PET-OMAD-S (machine-learned potential) run on ordered ZrGa1.5Al1.5 [No. 119], -1.6% isotropic strain within the (001) plane finished: volume = 16.4 Å³/atom
PBE run on lithium magnesium arsenide LiMgAs [No. 216], under uniaxial strain of +1.5% in the [001] direction, other dimensions fixed finished: energy relative to the unstrained cell = 1.206 meV/atom, uniaxial stress, positive in tension = 1.369 GPa